Simulation summary

## monoclinic Ga2Ti2O7 [C2/m]
SevenNet-l3i5 (machine-learned potential) results
formation energy: -2.42 eV/atom